Relaxed structures from a DFT study of interstitial Zn at the Sb core of the 30° Shockley partial in AlSb (F-43m)

They can include metastable forms and reference structures, such as a clean host or a free molecule. Learned potentials proposed many of the starting structures, and made any amorphous part.

The defect in the dipole's cell (Al288Sb288Zn, charge -1, net moment 1 μB), relaxed in r2SCAN:
577
Lattice="23.3494 -21.4254 1.0394 22.1577 21.4254 -0.9375 0 0 17.4789" pbc="T T T"
Sb 13.616 10.244 -0.404
Al 16.157 11.127 -0.266
Al 31.304 11.155 -0.329
Sb 18.734 6.678 -0.217
Sb 26.318 6.671 -0.181
Al 21.263 7.56 -0.179
Al 28.833 7.56 -0.239
Sb 21.235 10.235 -0.192
Sb 28.8 10.233 -0.242
Al 23.761 11.124 -0.186
Sb 16.183 13.808 -0.235
Al 18.722 14.693 -0.156
Al 26.284 14.693 -0.18
Al 26.393 3.999 -0.122
Sb 23.764 13.799 -0.146
Sb 18.784 17.369 -0.061
Sb 26.317 17.368 -0.095
Al 16.495 0.443 0.027
Al 24.022 0.434 0.034
Al 21.32 18.277 -0.031
Sb 14.011 -0.478 0.074
Al 29.273 -3.121 0.25
Al 14.127 -3.15 0.267
Sb 31.916 -7.565 0.419
Sb 34.467 -3.912 0.413
Al 11.671 -6.78 0.481
Al 34.447 -6.617 0.52
Sb 11.664 -4.129 0.463
Sb 9.141 -7.613 0.645
Al 6.674 -3.154 0.781
Al 37.027 -3.068 0.909
Sb 6.742 -0.464 0.944
Al 4.28 0.475 1.023
Sb 44.853 -0.467 1.184
Al 42.368 0.447 1.242
Sb 4.616 3.136 1.32
Sb 37.195 -0.409 1.368
Al 7.193 3.99 1.391
Sb 7.246 6.676 1.496
Al 37.581 4.075 1.621
Sb 37.625 6.736 1.664
Al 9.799 7.536 1.689
Sb 12.437 3.064 1.818
Sb 35.074 3.257 1.809
Al 32.591 7.622 1.803
Sb 32.573 10.282 1.829
Al 12.347 11.167 1.756
Al 14.968 3.992 1.944
Sb 14.913 6.674 1.862
Sb 30.099 6.68 1.937
Sb 17.434 10.241 1.932
Al 30.163 4.003 2.002
Sb 22.534 6.671 2.013
Al 17.45 7.562 1.954
Al 25.054 7.557 2.004
Sb 25.02 10.23 1.995
Al 19.968 11.127 1.99
Al 27.538 11.117 1.952
Sb 19.983 13.804 2.031
Sb 27.527 13.788 1.99
Al 22.512 14.697 2.049
Sb 10.307 -0.635 2.054
Sb 32.744 -0.456 2.116
Sb 20.085 3.113 2.058
Sb 27.658 3.106 2.067
Al 22.605 3.997 2.075
Sb 22.564 17.373 2.142
Al 25.089 18.283 2.114
Sb 17.746 -0.455 2.237
Sb 25.309 -0.461 2.219
Al 12.748 0.426 2.24
Al 20.248 0.443 2.216
Al 27.818 0.434 2.18
Sb 20.393 -18.299 2.398
Al 22.913 -17.391 2.364
Sb 22.991 -14.715 2.443
Al 22.996 -6.69 2.446
Sb 22.935 -4.017 2.372
Al 17.88 -3.127 2.383
Al 25.456 -3.131 2.377
Al 17.977 -13.807 2.506
Al 25.519 -13.821 2.455
Sb 17.983 -11.137 2.532
Sb 25.549 -11.145 2.482
Al 20.499 -10.25 2.483
Al 28.083 -10.263 2.532
Sb 20.477 -7.577 2.463
Sb 28.077 -7.585 2.498
Al 15.429 -6.705 2.528
Sb 15.38 -4.032 2.459
Sb 30.569 -4.015 2.476
Al 33.094 -3.08 2.529
Al 30.61 -6.692 2.578
Al 10.387 -3.256 2.645
Al 35.056 0.718 2.617
Sb 33.171 -11.189 2.685
Al 12.942 -10.287 2.652
Sb 12.929 -7.626 2.66
Sb 35.718 -7.56 2.738
Al 7.881 -6.752 2.853
Sb 7.881 -4.089 2.936
Al 38.267 -6.705 2.979
Sb 38.324 -4.026 3.071
Al 8.042 0.476 3.103
Al 40.887 -3.149 3.174
Sb 3.071 -0.458 3.212
Al 0.58 0.455 3.292
Sb 41.141 -0.48 3.411
Al 38.647 0.392 3.511
Sb 8.489 3.094 3.594
Sb 38.803 3.092 3.753
Al 11.085 3.905 3.938
Sb 11.076 6.611 3.912
Al 36.367 7.628 3.86
Al 33.872 4.183 4.004
Sb 33.832 6.823 3.996
Al 13.613 7.548 4.022
Sb 13.616 10.245 3.967
Al 31.313 11.137 4.038
Al 28.837 7.567 4.127
Sb 28.801 10.238 4.127
Al 16.156 11.133 4.106
Sb 16.178 13.818 4.138
Sb 16.272 3.111 4.166
Sb 31.431 3.108 4.174
Al 18.801 4.002 4.225
Al 26.389 3.996 4.245
Sb 18.733 6.677 4.154
Sb 26.323 6.67 4.187
Al 21.263 7.56 4.191
Sb 21.238 10.236 4.177
Al 23.763 11.126 4.184
Sb 23.77 13.802 4.224
Al 18.72 14.697 4.219
Al 26.292 14.696 4.193
Al 31.527 0.411 4.325
Sb 23.878 3.106 4.27
Sb 18.778 17.374 4.321
Sb 26.33 17.374 4.277
Al 21.317 18.28 4.344
Sb 21.524 -0.454 4.409
Sb 29.029 -0.463 4.406
Al 16.48 0.446 4.406
Al 24.032 0.435 4.39
Sb 24.165 -18.292 4.538
Al 26.705 -17.388 4.55
Al 21.658 -3.125 4.543
Sb 13.984 -0.476 4.467
Al 19.144 -17.403 4.6
Sb 26.784 -14.712 4.639
Al 21.735 -13.826 4.636
Sb 24.266 -7.583 4.639
Al 19.208 -6.688 4.645
Sb 19.147 -4.016 4.574
Sb 26.738 -4.026 4.584
Al 14.118 -3.153 4.646
Al 29.262 -3.125 4.626
Zn 10.187 -0.68 4.617
Sb 19.218 -14.724 4.673
Al 29.329 -13.837 4.711
Sb 29.364 -11.151 4.728
Sb 21.757 -11.149 4.663
Al 24.28 -10.258 4.663
Al 16.72 -10.249 4.724
Sb 16.695 -7.58 4.709
Al 26.794 -6.7 4.668
Sb 14.208 -11.137 4.826
Al 31.905 -10.261 4.845
Sb 31.92 -7.564 4.787
Sb 34.483 -3.912 4.778
Al 11.658 -6.759 4.854
Al 34.453 -6.618 4.887
Sb 11.635 -4.091 4.855
Sb 9.141 -7.624 5.016
Al 6.69 -3.148 5.163
Al 35.111 0.718 5.232
Al 37.065 -3.104 5.259
Sb 6.848 -0.455 5.346
Al 4.348 0.469 5.39
Sb 44.833 -0.463 5.57
Al 42.331 0.444 5.643
Sb 37.419 -0.478 5.719
Sb 4.625 3.135 5.689
Al 7.192 3.999 5.775
Sb 7.248 6.682 5.865
Al 37.606 4.078 5.951
Sb 37.633 6.738 6.014
Sb 35.116 3.234 6.132
Al 9.799 7.541 6.063
Al 12.347 11.168 6.127
Sb 12.432 3.066 6.201
Sb 14.913 6.674 6.235
Al 32.585 7.635 6.209
Sb 32.571 10.293 6.219
Al 14.968 3.993 6.32
Al 30.153 4.01 6.339
Sb 30.094 6.686 6.307
Al 17.45 7.562 6.324
Sb 17.435 10.24 6.299
Al 27.539 11.115 6.325
Sb 20.086 3.112 6.43
Sb 27.651 3.108 6.435
Al 22.607 3.997 6.446
Sb 22.534 6.671 6.382
Al 25.055 7.556 6.372
Sb 25.02 10.229 6.365
Al 19.969 11.124 6.359
Sb 19.988 13.801 6.397
Sb 27.527 13.786 6.366
Al 22.517 14.697 6.419
Sb 32.96 -0.395 6.47
Sb 22.574 17.373 6.508
Al 25.1 18.284 6.487
Sb 17.747 -0.453 6.607
Sb 25.282 -0.465 6.597
Al 20.251 0.442 6.578
Al 27.779 0.435 6.574
Al 22.912 -17.394 6.735
Sb 22.932 -4.019 6.739
Al 25.451 -3.134 6.747
Al 12.801 0.444 6.683
Sb 20.387 -18.3 6.771
Sb 22.991 -14.717 6.813
Al 25.52 -13.822 6.826
Sb 20.476 -7.578 6.829
Al 22.994 -6.692 6.815
Sb 15.376 -4.032 6.834
Sb 30.593 -3.993 6.841
Al 17.877 -3.125 6.752
Al 17.982 -13.804 6.869
Sb 17.984 -11.136 6.897
Sb 25.553 -11.144 6.851
Al 28.087 -10.258 6.901
Al 20.5 -10.25 6.85
Sb 28.087 -7.577 6.867
Al 15.427 -6.704 6.899
Al 30.622 -6.677 6.945
Al 33.124 -3.045 6.886
Al 12.938 -10.272 7.024
Sb 12.92 -7.607 7.035
Sb 33.171 -11.186 7.055
Sb 35.715 -7.559 7.111
Al 10.411 -3.303 7.116
Sb 10.426 -0.65 7.137
Al 7.881 -6.755 7.226
Sb 7.886 -4.095 7.317
Al 38.262 -6.701 7.36
Sb 38.307 -4.019 7.467
Al 40.866 -3.137 7.552
Sb 3.116 -0.457 7.573
Al 0.621 0.454 7.643
Al 8.064 0.477 7.596
Sb 41.049 -0.459 7.817
Al 38.547 0.474 7.961
Sb 8.48 3.111 7.975
Sb 38.785 3.148 8.133
Al 36.371 7.598 8.219
Al 11.076 3.912 8.322
Al 33.868 4.055 8.346
Sb 11.074 6.617 8.283
Sb 13.616 10.245 8.337
Sb 33.857 6.725 8.353
Al 13.611 7.549 8.396
Al 31.305 11.158 8.414
Sb 16.276 3.11 8.54
Sb 31.392 3.131 8.532
Sb 18.734 6.679 8.524
Al 28.833 7.562 8.501
Sb 21.237 10.237 8.548
Sb 28.801 10.235 8.5
Al 16.158 11.127 8.475
Sb 16.185 13.809 8.504
Al 31.606 0.469 8.613
Sb 23.882 3.106 8.641
Al 18.802 4.004 8.596
Al 26.393 3.999 8.617
Sb 26.319 6.672 8.558
Al 21.263 7.562 8.561
Al 23.762 11.126 8.555
Sb 23.768 13.802 8.596
Al 18.724 14.694 8.583
Al 26.29 14.697 8.568
Sb 29.099 -0.454 8.741
Sb 18.788 17.37 8.677
Sb 26.33 17.374 8.654
Al 21.325 18.278 8.707
Sb 21.522 -0.457 8.775
Al 16.511 0.446 8.798
Al 24.024 0.434 8.766
Sb 24.173 -18.293 8.905
Al 26.711 -17.392 8.923
Sb 19.148 -4.021 8.939
Sb 26.745 -4.019 8.95
Al 21.657 -3.128 8.911
Sb 14.031 -0.476 8.881
Al 19.145 -17.395 8.975
Sb 19.215 -14.717 9.043
Sb 26.787 -14.714 9.008
Al 21.735 -13.823 9.006
Sb 21.758 -11.146 9.032
Al 24.282 -10.255 9.032
Sb 24.269 -7.58 9.006
Al 19.206 -6.694 9.012
Al 26.798 -6.695 9.036
Al 14.124 -3.152 9.028
Al 29.273 -3.121 8.988
Al 29.33 -13.835 9.083
Sb 29.364 -11.15 9.098
Al 16.718 -10.261 9.091
Sb 16.695 -7.59 9.074
Sb 14.208 -11.164 9.181
Al 31.904 -10.26 9.215
Sb 31.916 -7.564 9.158
Sb 34.467 -3.912 9.152
Al 11.669 -6.764 9.255
Al 34.448 -6.616 9.26
Sb 11.656 -4.111 9.293
Sb 9.142 -7.61 9.395
Al 6.692 -3.152 9.546
Al 37.027 -3.068 9.648
Sb 6.826 -0.469 9.748
Al 4.346 0.463 9.79
Sb 44.867 -0.466 9.909
Al 42.378 0.448 9.972
Sb 37.192 -0.408 10.104
Sb 4.622 3.133 10.066
Al 7.187 4.007 10.159
Sb 7.245 6.689 10.239
Al 37.58 4.077 10.356
Sb 37.624 6.738 10.395
Al 9.798 7.542 10.436
Sb 35.073 3.257 10.547
Al 32.59 7.619 10.542
Al 12.348 11.169 10.496
Sb 12.419 3.047 10.563
Sb 14.909 6.664 10.605
Sb 32.574 10.277 10.569
Al 14.954 3.979 10.69
Al 30.162 4.001 10.741
Sb 30.098 6.677 10.676
Al 17.445 7.559 10.695
Al 25.055 7.557 10.744
Sb 17.432 10.238 10.672
Sb 25.02 10.229 10.735
Al 19.966 11.125 10.73
Al 27.537 11.116 10.694
Sb 27.529 13.785 10.737
Sb 20.09 3.113 10.798
Sb 27.657 3.105 10.806
Al 22.608 3.999 10.814
Sb 22.535 6.672 10.752
Sb 19.982 13.803 10.77
Al 22.51 14.697 10.79
Sb 32.742 -0.456 10.855
Al 27.817 0.433 10.917
Sb 22.562 17.373 10.882
Al 25.088 18.285 10.859
Sb 17.79 -0.459 10.979
Sb 25.308 -0.461 10.955
Al 12.671 0.402 11.02
Al 20.277 0.444 10.952
Sb 20.397 -18.299 11.136
Al 22.918 -17.392 11.102
Sb 22.935 -4.017 11.107
Al 17.89 -3.132 11.121
Al 25.456 -3.132 11.115
Sb 22.993 -14.716 11.181
Al 17.976 -13.807 11.243
Al 25.521 -13.823 11.194
Sb 25.55 -11.146 11.22
Al 20.498 -10.25 11.22
Sb 20.476 -7.578 11.198
Sb 28.077 -7.587 11.238
Al 22.995 -6.69 11.183
Sb 15.394 -4.042 11.204
Sb 30.568 -4.014 11.215
Sb 17.982 -11.137 11.268
Al 28.084 -10.265 11.273
Al 15.436 -6.713 11.267
Al 30.609 -6.692 11.318
Al 33.093 -3.079 11.268
Sb 33.171 -11.184 11.425
Al 12.949 -10.311 11.385
Sb 12.946 -7.66 11.397
Al 35.054 0.718 11.355
Sb 35.718 -7.558 11.477
Al 10.4 -3.249 11.512
Al 7.882 -6.75 11.605
Al 38.267 -6.704 11.718
Sb 7.889 -4.094 11.7
Sb 38.324 -4.024 11.809
Al 40.886 -3.147 11.91
Sb 10.437 -0.653 11.933
Sb 3.068 -0.455 11.948
Al 8.065 0.447 11.965
Al 0.579 0.456 12.022
Sb 41.141 -0.478 12.14
Al 38.647 0.395 12.244
Sb 8.473 3.092 12.343
Sb 38.802 3.095 12.489
Al 36.37 7.616 12.598
Al 11.068 3.899 12.684
Al 33.871 4.18 12.743
Sb 11.073 6.608 12.651
Sb 33.832 6.819 12.735
Sb 13.615 10.244 12.706
Al 13.608 7.547 12.762
Al 16.154 11.133 12.845
Al 31.311 11.13 12.78
Sb 16.278 3.103 12.904
Sb 31.43 3.106 12.913
Sb 18.735 6.677 12.893
Sb 26.322 6.668 12.926
Al 21.263 7.56 12.93
Al 28.836 7.562 12.867
Sb 21.236 10.235 12.916
Sb 28.8 10.231 12.867
Al 23.761 11.125 12.924
Sb 16.176 13.817 12.877
Al 26.286 14.696 12.934
Sb 23.88 3.105 13.01
Al 18.8 4.003 12.963
Al 26.39 3.994 12.985
Sb 23.766 13.8 12.964
Al 18.717 14.697 12.958
Sb 26.325 17.371 13.02
Sb 29.026 -0.463 13.146
Al 16.527 0.436 13.144
Al 24.041 0.434 13.131
Al 31.524 0.41 13.065
Sb 18.773 17.373 13.059
Al 21.311 18.28 13.081
Sb 14.057 -0.48 13.182
Sb 21.537 -0.455 13.151
Sb 24.164 -18.292 13.279
Al 19.144 -17.402 13.337
Al 26.705 -17.39 13.295
Sb 19.155 -4.02 13.313
Sb 26.736 -4.026 13.323
Al 21.664 -3.126 13.282
Sb 19.216 -14.723 13.411
Sb 26.784 -14.712 13.379
Al 21.734 -13.825 13.373
Sb 21.755 -11.148 13.402
Al 24.279 -10.258 13.402
Sb 16.701 -7.586 13.448
Sb 24.264 -7.583 13.377
Al 19.212 -6.691 13.384
Al 26.792 -6.7 13.407
Al 14.12 -3.156 13.383
Al 29.261 -3.126 13.366
Al 29.329 -13.838 13.459
Sb 29.364 -11.151 13.471
Al 16.723 -10.254 13.463
Sb 31.919 -7.563 13.527
Sb 34.484 -3.911 13.517
Sb 14.215 -11.154 13.562
Al 31.904 -10.26 13.586
Al 11.689 -6.831 13.606
Al 34.453 -6.617 13.627
Sb 11.685 -4.202 13.616
Sb 9.148 -7.637 13.76
Al 6.677 -3.127 13.907
Al 37.065 -3.103 13.998
Al 35.112 0.717 13.97
Sb 6.76 -0.445 14.117
Al 4.297 0.47 14.155
Sb 44.819 -0.462 14.296
Al 42.321 0.445 14.375
Sb 4.616 3.135 14.436
Sb 37.423 -0.476 14.456
Al 7.192 3.985 14.526
Sb 7.246 6.673 14.613
Al 37.606 4.077 14.692
Sb 37.633 6.737 14.758
Al 9.797 7.537 14.802
Sb 12.436 3.049 14.926
Sb 35.116 3.233 14.871
Al 32.585 7.628 14.949
Al 12.346 11.167 14.866
Sb 14.913 6.67 14.97
Sb 30.093 6.681 15.047
Sb 17.433 10.239 15.038
Sb 32.573 10.284 14.959
Al 14.96 3.987 15.05
Al 30.152 4.007 15.079
Sb 22.535 6.671 15.121
Al 17.448 7.56 15.062
Al 25.056 7.556 15.111
Sb 25.02 10.229 15.104
Al 19.967 11.122 15.098
Al 27.538 11.116 15.062
Sb 19.983 13.798 15.136
Sb 27.529 13.785 15.101
Sb 32.96 -0.395 15.21
Sb 20.089 3.113 15.167
Sb 27.65 3.106 15.176
Al 22.608 3.998 15.185
Al 22.51 14.694 15.157
Sb 22.56 17.368 15.247
Al 25.081 18.281 15.22
Sb 10.354 -0.666 15.274
Sb 17.777 -0.457 15.349
Sb 25.282 -0.465 15.342
Al 12.748 0.4 15.335
Al 20.271 0.444 15.323
Al 27.778 0.433 15.316
Sb 20.382 -18.3 15.51
Al 22.907 -17.392 15.473
Sb 22.932 -4.02 15.482
Al 17.888 -3.129 15.492
Al 25.451 -3.134 15.488
Sb 22.989 -14.715 15.552
Al 17.982 -13.805 15.609
Al 25.518 -13.82 15.564
Sb 17.984 -11.136 15.639
Sb 25.551 -11.142 15.59
Al 20.499 -10.25 15.591
Al 28.086 -10.257 15.642
Sb 20.476 -7.578 15.572
Sb 28.086 -7.576 15.607
Al 15.435 -6.71 15.639
Al 22.994 -6.692 15.556
Sb 15.391 -4.038 15.566
Sb 30.593 -3.992 15.581
Al 33.124 -3.045 15.626
Al 30.621 -6.676 15.685
Sb 33.17 -11.189 15.795
Al 12.95 -10.312 15.77
Sb 12.948 -7.662 15.781
Sb 35.714 -7.559 15.85
Al 10.409 -3.247 15.77
Al 7.882 -6.745 15.958
Sb 7.895 -4.087 16.046
Al 38.26 -6.701 16.099
Sb 38.306 -4.019 16.206
Al 40.865 -3.137 16.292
Sb 3.044 -0.46 16.311
Al 8.158 0.404 16.295
Al 0.572 0.46 16.385
Sb 41.05 -0.459 16.557
Al 38.547 0.473 16.701
Sb 8.495 3.063 16.711
Sb 38.783 3.147 16.875
Al 11.076 3.9 17.04
Sb 11.077 6.608 17.018
Al 36.373 7.594 16.969
Al 33.869 4.054 17.087
Sb 33.858 6.723 17.094
Al 13.611 7.547 17.129
Sb 16.274 3.109 17.27
Sb 31.393 3.131 17.272
Al 18.8 4.003 17.332
Al 31.608 0.468 17.353
Sb 23.881 3.106 17.382
Sb 21.52 -0.456 17.528
Sb 29.1 -0.454 17.482
Sb 24.162 -18.29 17.645
Al 19.143 -17.395 17.715
Al 26.701 -17.385 17.659
Sb 26.782 -14.709 17.748
Al 21.733 -13.822 17.746
Sb 24.269 -7.579 17.747
Sb 19.149 -4.021 17.685
Sb 26.745 -4.018 17.691
Al 21.658 -3.128 17.655
Sb 19.214 -14.717 17.784
Al 29.328 -13.837 17.822
Sb 29.363 -11.151 17.839
Sb 21.757 -11.145 17.773
Al 16.718 -10.26 17.835
Al 24.281 -10.255 17.772
Sb 16.696 -7.589 17.82
Al 19.208 -6.693 17.757
Al 26.798 -6.694 17.776
Sb 14.212 -11.17 17.94
Al 31.904 -10.261 17.954
